First-principles data

1. orthorhombic BaScAuTe3 in Cmcm, -2.4% biaxial strain in the (001) plane: DFT (PBEsol) (remark: doubtful: the gap is so narrow that the bands may be crossed or inverted) computed direct band gap 0.276 eV
2. rhombohedral In6WO12 in R-3, +1.6% biaxial strain in the (10-10) plane: DFT (r2SCAN) computed direct band gap 2.611 eV
3. tetragonal Cs2HfClBr5 in I4mm: TPSSh computed direct band gap 4.233 eV
4. triclinic C12H10Cl2ZnN2O4 in P-1: DD-RSH-CAM computed direct band gap 6.168 eV